DFT results

[r2SCAN meta-GGA] SrAuZn in C2/m: dNN(Au–Zn) = 2.63 angstrom, dNN(Sr–Au) = 3.23 angstrom
[r2SCAN meta-GGA] CaAgZn in Imm2: dNN(Ag–Zn) = 2.65 angstrom, dNN(Ca–Zn) = 3.14 angstrom, dNN(Ca–Ag) = 3.16 angstrom